Q: What does TASK on r²SCAN geometries give for crystalline InGaZnO4 (R3m) containing 4.9×10²⁰ cm⁻³ of substitutional Al on 4% of the Zn positions (non-SOC calculation, crystal with distinct Ga and Zn layers, ordered array of charge-neutral dopants, undoped lattice constants from r2SCAN) (remark: not checked against measurements)?
A: The band velocity at the Fermi surface normalized to the undoped band's (corrected for the dopant array's band folding) is 1, the unfolded spectral weight at the Fermi wave vector k_F is 99 %, the proportion of the band's wavefunction weight on Al sites at E = E_F is 0.1 % and the fraction of the band on the replaced host atom prior to doping, at the Fermi surface is 0.3 %.

Task: estimate the r2SCAN result for ZnO (hexagonal, P63mc) with 2.78% Sr occupancy on the Zn site (1.2×10²¹ cm⁻³) (periodic neutral impurities, r2SCAN lattice of the undoped host, spin-orbit coupling neglected) (remark: not checked against measurements).
Answer: CB velocity ratio (doped/undoped, corrected for zone folding, at the E_F expected for 1 e⁻ per dopant) 1, spectral weight of the unfolded conduction band at the level corresponding to one electron per dopant 95 %, relative Sr weight in conduction-band states at the one-electron-per-dopant filling level 0.5 % and CB weight on replaced host atom (undoped, at E_F for n = N_dopant) 1.2 %

Task: estimate the LAK on r²SCAN geometries result for In-substituted SiGe (F-43m, 1.56% In occupancy on the Si site, 3.7×10²⁰ cm⁻³) (ordered-alloy model without spin-orbit coupling, periodic arrangement of neutral dopant atoms, undoped bulk r2SCAN cell dimensions) (remark: not checked against measurements).
Answer: band velocity at the Fermi surface normalized to the undoped band's (corrected for the dopant array's band folding) 0.90, unfolded spectral weight at the Fermi wave vector k_F 75 %, proportion of the band's wavefunction weight on In sites at E = E_F 6.7 % and fraction of the band on the replaced host atom prior to doping, at the Fermi surface 0.6 %

Task: estimate the LAK on r²SCAN geometries result for Al-substituted SiGe (F-43m, 3.12% Al occupancy on the Si site, 7.3×10²⁰ cm⁻³) (ordered-alloy model without spin-orbit coupling, periodic arrangement of neutral dopant atoms, undoped bulk r2SCAN cell dimensions) (remark: not checked against measurements).
Answer: band velocity at the Fermi surface normalized to the undoped band's (corrected for the dopant array's band folding) 0.98, unfolded spectral weight at the Fermi wave vector k_F 91 %, proportion of the band's wavefunction weight on Al sites at E = E_F 2.9 % and fraction of the band on the replaced host atom prior to doping, at the Fermi surface 1.3 %

Q: What does HSE06 on r²SCAN geometries give for crystalline silicon (Fd-3m) doped to 1.5×10²¹ cm⁻³ with substitutional arsenic (3.12 atomic percent) (periodic neutral impurities, r2SCAN lattice of the undoped host, spin-orbit coupling neglected) (remark: not checked against measurements)?
A: The band velocity at the Fermi surface normalized to the undoped band's (corrected for the dopant array's band folding) is 1, the unfolded spectral weight at the Fermi wave vector k_F is 90 %, the proportion of the band's wavefunction weight on As sites at E = E_F is 7.0 % and the fraction of the band on the replaced host atom prior to doping, at the Fermi surface is 3.1 %.

Task: estimate the r2SCAN result for La-doped β-Ga2O3 (C2/m, 4.17% of Ga sites substituted, 1.6×10²¹ cm⁻³) (dopants: neutral and periodic, site neighbors: 6 O, lattice: undoped r2SCAN, site symmetry: m, SOC: off) (remark: not checked against measurements).
Answer: CB velocity ratio (doped/undoped, corrected for zone folding, at the E_F expected for 1 e⁻ per dopant) 1, spectral weight of the unfolded conduction band at the level corresponding to one electron per dopant 91 %, relative La weight in conduction-band states at the one-electron-per-dopant filling level 0.7 % and CB weight on replaced host atom (undoped, at E_F for n = N_dopant) 2.0 %

Q: What does TASK on r²SCAN geometries give for crystalline germanium (Fd-3m) doped to 1.4×10²¹ cm⁻³ with substitutional thallium (3.12 atomic percent) (periodic arrangement of neutral dopant atoms, undoped bulk r2SCAN cell dimensions, without spin-orbit coupling, E_CBM evaluated at L) (remark: not checked against measurements)?
A: The band velocity at the Fermi surface normalized to the undoped band's (corrected for the dopant array's band folding) is 1, the unfolded spectral weight at the Fermi wave vector k_F is 73 %, the proportion of the band's wavefunction weight on Tl sites at E = E_F is 8.7 % and the fraction of the band on the replaced host atom prior to doping, at the Fermi surface is 3.1 %.

Q: What does r2SCAN give for ZnO (hexagonal, P63mc) with 6.25% Cd occupancy on the Zn site (2.6×10²¹ cm⁻³) (periodic neutral impurities, r2SCAN lattice of the undoped host, spin-orbit coupling neglected) (remark: not checked against measurements)?
A: The CB velocity ratio (doped/undoped, corrected for zone folding, at the E_F expected for 1 e⁻ per dopant) is 0.99, the spectral weight of the unfolded conduction band at the level corresponding to one electron per dopant is 97 %, the relative Cd weight in conduction-band states at the one-electron-per-dopant filling level is 6.2 % and the CB weight on replaced host atom (undoped, at E_F for n = N_dopant) is 2.6 %.

Q: What does LAK on r²SCAN+rVV10 geometries give for Nb-doped 2H-MoTe2 (P63/mmc) with 3.12% of Mo sites substituted (4.1×10²⁰ cm⁻³) (neutral dopants periodically arranged in the layered bulk, cell fixed to the undoped r2SCAN+rVV10 one, spin-orbit interaction omitted) (remark: not checked against measurements)?
A: The band velocity at the Fermi surface normalized to the undoped band's (corrected for the dopant array's band folding) is 0.99, the unfolded spectral weight at the Fermi wave vector k_F is 78 %, the proportion of the band's wavefunction weight on Nb sites at E = E_F is 4.9 % and the fraction of the band on the replaced host atom prior to doping, at the Fermi surface is 2.4 %.

Q: What does LAK on r²SCAN geometries give for Ge (Fd-3m) with N on 0.463% of the Ge sites (2.0×10²⁰ cm⁻³) (periodic array of neutral dopants, at the undoped r2SCAN lattice, no spin-orbit coupling, conduction band edge taken at L) (remark: not checked against measurements)?
A: The CB velocity ratio (doped/undoped, corrected for zone folding, at the E_F expected for 1 e⁻ per dopant) is 0.80, the spectral weight of the unfolded conduction band at the level corresponding to one electron per dopant is 79 %, the relative N weight in conduction-band states at the one-electron-per-dopant filling level is 1.8 % and the CB weight on replaced host atom (undoped, at E_F for n = N_dopant) is 0.5 %.

Q: What does r2SCAN give for Sn-substituted InAs (F-43m, 3.12% Sn occupancy on the In site, 5.6×10²⁰ cm⁻³) (neutral dopant repeated periodically, cell clamped at the dopant-free r2SCAN+rVV10 lattice, SO coupling ignored) (remark: not checked against measurements)?
A: The band velocity at the Fermi surface normalized to the undoped band's (corrected for the dopant array's band folding) is 0.96, the unfolded spectral weight at the Fermi wave vector k_F is 77 %, the proportion of the band's wavefunction weight on Sn sites at E = E_F is 5.1 % and the fraction of the band on the replaced host atom prior to doping, at the Fermi surface is 2.0 %.

Q: What does LAK on r²SCAN geometries give for Al-doped Ge (Fd-3m, 6.8×10²⁰ cm⁻³, 1.56 at.% substitutional Al) (periodic arrangement of neutral dopant atoms, undoped bulk r2SCAN cell dimensions, without spin-orbit coupling, E_CBM evaluated at L) (remark: not checked against measurements)?
A: The band velocity at the Fermi surface normalized to the undoped band's (corrected for the dopant array's band folding) is 0.99, the unfolded spectral weight at the Fermi wave vector k_F is 96 %, the proportion of the band's wavefunction weight on Al sites at E = E_F is 1.8 % and the fraction of the band on the replaced host atom prior to doping, at the Fermi surface is 1.6 %.